Simulation summary

Formula; Space group; System; Method; Remark; Result
B2PSb; R3m, rhombohedral; +1% biaxial strain in the (0001) plane; MACE-MPA-0+D3(BJ) (machine-learned potential); -; frequency of the lowest Γ-point optical mode (negative values denote imaginary frequencies) 123.9 cm⁻¹
TaNbC2; P-3m1; -; DFT (PBE); without LO-TO splitting; highest Γ-point phonon frequency 600 cm⁻¹